Task: estimate the DFT (LDA) result for AlGa3N3Sb (space group Pmm2, orthorhombic).
Answer: formation energy -0.47 eV per atom

Q: What does PET-MAD-S 1.6 (machine-learned potential) give for B20 RuSi (remark: without LO-TO splitting)?
A: The highest zone-center phonon frequency is 404 cm⁻¹.

Q: What does DFT-r2SCAN give for rock-salt LiI (at 1 GPa)?
A: The lattice constant a is 5.914 Å, the density is 4.298 g/cm³, the mean distance to the nearest neighbour is 2.957 Å, the shortest distance from I to its first shell of neighbours is 2.957 Å, the longest distance from I to its first shell of neighbours is 2.957 Å and the change in volume is -3.976 %.
In experiments on LiI (cubic, Fm-3m) at ambient pressure, the density is 4.08 g/cm³. In experiments on LiI (rock salt, Fm-3m) at ambient pressure, a = 6 Å (X-ray diffraction).

Task: estimate the PET-MAD-S 1.6 (machine-learned potential) result for TaSiC2 (space group R3m, rhombohedral).
Answer: formation energy -0.06 eV per atom

Task: estimate the DFT-r2SCAN result for PtIr (space group R-3m, rhombohedral).
Answer: volume 14.8 Å³ per atom

Task: estimate the DFT-PBEsol result for WHf4Si5 (space group R-3m, rhombohedral) (at 9 GPa).
Answer: density of states within about 0.2 eV of the Fermi level 0.323 states/eV per atom

Task: estimate the DFT-PBEsol result for marcasite-type RuAs2 (space group Pnnm).
Answer: elastic Debye temperature 478.6 K

Task: estimate the DFT-PBE result for SiO2 (space group C2/c) (-0.75% biaxial strain in the (001) plane) (remark: doubtful).
Answer: hole mass (harmonic mean over directions) 2.655 m_e

Q: What does LAK give for BiPTa2O4Te4 (space group Cm, monoclinic) (remark: doubtful)?
A: The hole mass (harmonic mean over directions) is 0.302 m_e.

Task: estimate the PET-MAD-S 1.6 (machine-learned potential) result for In2Ga3SbAs4 (space group R3m).
Answer: bulk modulus 55 GPa

Q: What does GW (G₀W₀@PBE) give for TiHfO4 (space group I-4m2, tetragonal) (+2% strain along [001], no Poisson relaxation)?
A: The theoretical smallest direct gap is 4.247 eV.

Task: estimate the MACE-MPA-0 (machine-learned potential) result for SnHfSr2S6 (space group P-3m1, trigonal).
Answer: lowest optical phonon at the zone centre (negative if imaginary) -112.4 cm⁻¹